With HSE06@PBE, we obtain for a sheet of HfZrS4 (space group P2/m) (2 layers) an ionization energy of 6.88 eV.
Calculations on the ordered ZnS0.5Te0.5(11-20) surface (space group R3m, no. 160) (8.1 Å slab) with HSE06@PBE yield an ionization energy of 6.00 eV.
With HSE06@PBE, we obtain for a sheet of Sb2Se2Te (space group R3m, no. 160) (number of layers: 1) (remark: doubtful) an ionization energy of 5.06 eV.
With optB88-vdW, we obtain for a sheet of SnSb2Te4 (space group R-3m, no. 166) (2-layer) an ionization energy of 5.01 eV.